Calculated properties

monoclinic HfO2 in P2_1/c, monoclinic, V_{O}-Ca_{Hf} pair, 3-coordinate O site, mean O–Hf bond length 2.08 Å, spin-only moments 0 μB (charge +2) and 1 μB (charge +1), charge +1 in a higher-lying local minimum; hybrid DFT (HSE06) (remark: one charge is never the lowest (negative U); the host also self-traps holes; such energies were too low in their lab check); vertical emission energy for radiative hole capture at charge state +1: 2.72 eV; vertical photoionisation energy for hole release from charge state +2: 5.04 eV
vacuum-separated Hf0.5Zr0.5O2 (010) slab containing 6 cation planes and constructed from the antipolar orthorhombic structure (space group Pbca), Miller indices referred to a 10.0 × 5.2 × 5.1 Å cell, alternating Hf and Zr planes, under +3% biaxial strain, clean surfaces; r2SCAN+rVV10 (remark: not checked against measurements; it may have no barrier to the lower form; only metastable); surface stress along the 5.21 Å cell edge (tensile positive): -5.80 N/m; magnitude of the surface stress fxy (x along the 5.21 Å cell edge): 1.26 N/m
OH-terminated amorphous SiO2 (4.1 OH nm⁻²), band of the Si-O stretch of OH bonded to Si (mixed with the motion of the slab's own bonds; 4 modes per cell) at the reacting site before the step O-H* + SiMe3(OMe) → O-SiMe2(OMe)* + CH4, simulation cell of 1.5 nm²; r2SCAN+rVV10 (remark: one small patch, and a learned potential made the glass); mean internuclear distance r of the bonds taking part in the stretch: 1.618 Å; Cartesian harmonic force constant k coupling the two atoms along their bond: 28.2 eV/Å²; band composition (share of the assigned motion): 78 %
monoclinic ZrO2 in P21/c, Nb on Zr's site next to Si on Zr's site, charge 0, spin 1/2, about C1 symmetry, nucleus: Zr with 7 O at 2.03 to 2.31 Å, 3.94 Å from the atom with the most spin; r2SCAN on HSE06 geometries (remark: hardly checked against measurements for such a metal; the isotropic part lacks core polarization; in a test radical the isotropic part was over 25% off the all-electron value); Zr-91 spin-dipolar hyperfine constant A_dip (A∥ = A_iso + 2A_dip): -0.54 MHz
Ge(100)-(2×1):H,OH with one of each on every dimer and all OH along the same edge of the row, C atom (in CH3; bonded to 3 H, and to Ge of the surface) of reacted InMe3 (split into C2H6In (on O) and CH3 (on Ge)), coverage 0.78 × 10¹⁴ cm⁻²; HSE06 ΔSCF on r2SCAN+rVV10 geometries (remark: not checked against measurements; other products may be lower); EB(C 1s) − EB(C 1s, C bonded to 3 H and In in gas-phase InMe3): -0.50 eV
Cl substituting for Co at the coincidence interface of B20 CoSi(001) with Ru(0001), substituting on the most open Co site, one solute atom per 0.96 nm², matched at 5:15 surface cells, rotated by 11.6°, Ru strained by 2.5% and -1.4%; DFT (r2SCAN) (remark: not checked against measurements; an idealized interface, with no sites tried inside the Ru; r2SCAN probably overstates its magnetism; may not be fully relaxed; the host has moments that may be an artifact; the interface was relaxed in a higher electronic state; the solute relaxes over 1 Å off that site); solute segregation energy, referenced to a substitutional site in bulk CoSi (negative values favour segregation): -2.93 eV
gas-phase process Pt(CO)3·py + e⁻ → Pt(CO)3⁻ + py⁺ + e⁻, py: pyridine; ωB97M-V//ωB97X-D3(BJ) (remark: not checked against measurements); thermochemical threshold Eth(0 K): 8.29 eV
Au3 adsorbed on single-layer 1T-SnS2, lowest-energy structure found, unreacted with the surface; r2SCAN+rVV10 (remark: this method missed its lab check; a much lower form may have been missed; rests on an intact structure that is metastable against reacting with the surface; the flat form may be barely stable, or a saddle); energy gain per atom on clustering of isolated adatoms (positive if clustering is favorable): 0.83 eV; detachment energy of one atom to an isolated adatom: 1.56 eV
MoC in P-6m2, hexagonal, point defect Ca_{Mo}; DFT (r2SCAN); QTAIM atomic charge q(Ca): 1.22 e; Ca magnetic moment: 0.11 Bohr magnetons; relaxation volume: 7.3 Å^3; d_min(Ca-C): 2.35 Å; d_min(Ca-Mo): 2.83 Å
2×2 adatom structure of clean Si(111), reaction GeH3Cl(g) → GeH3* + Cl* (dissociative adsorption; GeH3 goes to the Si rest atom and Cl to the Si adatom) at an adatom and the nearest rest atom (bare Si and bare Si), surface supercell of 1.54 nm²; transition-state theory on rev-vdW-DF2//r2SCAN+rVV10 (remark: r2SCAN+rVV10 missed its lab check on barriers); log10 of the gas-surface reaction rate in s⁻¹ per free site at a reactant gas pressure of 1 Torr and 400 °C: 1.5; log10 of the gas-surface reaction rate in s⁻¹ per free site at a reactant gas pressure of 1 Torr and 600 °C: 1.7; log10 of the gas-surface reaction rate in s⁻¹ per free site at a reactant gas pressure of 1 Torr and 800 °C: 2.0; log10 of the gas-surface reaction rate in s⁻¹ per free site at a reactant gas pressure of 1 Torr and 1000 °C: 2.1; log k (base 10, s⁻¹) referenced to the adsorbed state, T = 400 °C: 9.5; log k (base 10, s⁻¹) referenced to the adsorbed state, T = 600 °C: 10.2
N dangling bond (two Si back-bonds) carrying added F in the interface region of Si3N4 on polar GaN, 1.8 Å inside the a-Si3N4 layer, measured from interface 2 with the N-face (000-1) of GaN; TASK (remark: one site in one model; a lower structure may be missing; the passivant doesn't stay bonded at the defect; the defect moves or rebonds away from this site; the same calculation in HSE06 missed its lab check); ε(-1/-2) − E_VBM, GaN: 1.37 eV
Mo(C6H6)2 adsorbed on the silicon-terminated (112) face of tetragonal MoSi2 already covered with 4.8 hydrogen atoms per square nanometer, A = 1.65 nm²; r2SCAN+rVV10//rev-vdW-DF2 (remark: the same calculation in rev-vdW-DF2 missed its lab check on clean surfaces); ΔE_ads (negative for stable adsorption): -1.22 eV; ΔE_ads relative to the clean surface (positive = weaker adsorption): -0.10 eV
GaN(0001) with three OH and one H2O per four outermost Ga atoms, one on each, surface Ga atom (bonded to 3 N, and to 2 F of the adsorbate; 1.8 Å below the adsorbate-free surface's top heavy atom) beside reacted MoF6 (turned into F6MoO (with O from the slab, on Ga)), coverage 0.95 × 10¹⁴ cm⁻²; r2SCAN ΔSCF on r2SCAN+rVV10 geometries (remark: its lab check passed, but had no case like this; the slab has an unscreened polarization field; the surface is metastable, as it has a lower form; other products may be lower); final-state term of ΔEB(Ga 2p3/2) relative to the substrate peak: 0.43 eV
amorphous indium gallium oxide with an atomic In:Ga ratio of 3:1, O atom (neighbours In at 2.19 Å (which has 6 O), In at 2.23 Å (6 O), In at 2.29 Å (6 O), In at 2.36 Å (6 O)), quenched, defect-free, sample ID 6, 1 eV broadening applied, energy calibrant: measured ZnO peak; r2SCAN with a full core hole (remark: not checked against measurements; a learned potential made the glass); X-ray absorption cross-section σ at O K-edge peak 1 of 4: 1.02 Mb; O K-edge absorption cross section at the 2nd of 4 peaks: 0.93 Mb; peak absorption cross section σ_peak at the oxygen K edge (3rd peak out of 4): 0.39 Mb; σ_peak (O K-edge, peak 4 of 4): 0.34 Mb
O3 adsorbed at a fluorinated α-Al2O3(0001) surface carrying 5.1 singly coordinated and 5.1 bridging F atoms per nm², 0.73 intact molecules per nm²; r2SCAN+rVV10; shortest interfacial O-Al bond, adsorbate O to substrate Al: 2.05 Å; largest Δd(O-O) on adsorption: 0.047 Å
first transition state (TS1) in the aqueous reaction of H2O with GeF3-SiH3 (SiGe model cluster, Ge-Si bond cleavage), 3 further explicit waters, in pure water, associative path; at this point: Ge-O forms and 2 H transfers; B3LYP-D4/C-PCM; internuclear distance of the scissile Ge–Si bond to the leaving group: 2.403 Å; imaginary-mode frequency νi (magnitude): 108 cm⁻¹; Ge-O distance (forming bond): 2.553 Å; entering group–reaction centre–leaving group angle: 177 °
zinc-blende SiGe in F-43m, cubic, point defect Zn_{Si}, atomically ordered alloy, net magnetization 1 μB/cell (q = -1), 0 μB/cell (q = -2); DD-r2SCAN + one-dimensional multiphonon theory with HSE06 coupling (remark: from an extrapolated curve; other routes probably dominate; such values missed their lab check badly, and real capture can be far faster); direct multiphonon hole capture cross-section at 300 K, charge state -2: 2.5e-20 cm²
bare (010) β-Ga2O3, C atom (bonded to 3 H and C; C-C 1.52 Å) of intact adsorbed acetylacetone (enol), coverage 0.73 × 10¹⁴ cm⁻²; HSE06 ΔSCF on r2SCAN+rVV10 geometries (remark: not checked against measurements; the surface is metastable, as it has a lower form; at best metastable, as a reacted form is lower; a bond of the surface opens); C 1s XPS chemical shift vs. C bonded to 3 H and one C (1.49 Å bond to its heavy neighbor) in gaseous acetylacetone: -1.28 eV
Ru(10-10) + 6.5 Cl/nm² (adsorbed on the bare surface), removal of one surface atom as RuCl4(g), cell area 0.92 nm²; RPBE//r2SCAN+rVV10 (remark: not checked against measurements; an upper bound; its electronic state is in doubt; r2SCAN+rVV10's magnetism here may be an artefact); removal energy at the easiest site found, with any ligands taken from the surface: 6.25 eV
HfF4 (100) with one HfF4 unit added, reaction HfH* + F* + H2(g) → HfH2* + HF(g) at the added Hf atom (originally bonded to 6 F), cell area 1.52 nm²; RPBE//r2SCAN+rVV10 (remark: not checked against measurements); reaction energy ΔE for taking up the ligand: 1.84 eV
gaseous ZrCl3(dmae), name: trichloro(2-dimethylaminoethoxo)zirconium; ωB97X-D3(BJ); smallest angle subtended at zirconium by its chlorine and nitrogen neighbours: 83 °; largest angle subtended at Zr by Cl and N: 168 °; smallest angle subtended at zirconium by its chlorine and oxygen neighbours: 98 °; largest angle subtended at Zr by Cl and O: 126 °; angle between the Zr–N and Zr–O bonds: 72 °
O-deficient site (V_O) with added N close to the a-SiO2/a-InGaZnO4 interface, at a depth of 1.3 Å in amorphous InGaZnO4 from interface 1; TASK (remark: one site in one model; a metastable level in HSE06; the glass itself may hold the carrier; the passivant doesn't stay bonded at the defect; includes a wider rearrangement of the stack; an unsure charge correction; the same calculation in HSE06 missed its lab check); Fermi level above the amorphous InGaZnO4 VBM at which charge states +5 and +4 have equal formation energy: 0.84 eV
a-In–Ga–Zn–O with cation ratio In:Ga:Zn = 1:1:4, O atom (bonded to 1 In, 1 Ga and 2 Zn; 3.66 Å from the defect) at interstitial H (charge -1; as a hydroxyl; nearest metals Zn at 2.5 Å, Zn at 2.5 Å, Zn at 2.5 Å, Zn at 2.8 Å and Ga at 3.2 Å); HSE06 on r2SCAN geometries (remark: such values missed their lab check; a learned potential made the glass; it may ionize in a larger cell; metals trap two of the electrons, and in HSE06 such forms are almost never as stable as charge +1); NQCC C_Q for ¹⁷O: 4.17 MHz
4H-SiC in P6_3mc, hexagonal, C_{i}-C_{Si} pair, minimum-energy configuration at every charge state; DD-r2SCAN (remark: the spin is unsure; not checked against measurements); (+1/0) level relative to the valence band maximum: 1.68 eV; dε(+1/0)/dP, referenced to the VBM: 5 meV/GPa; d[EC − ε(+1/0)]/dP: -2 meV/GPa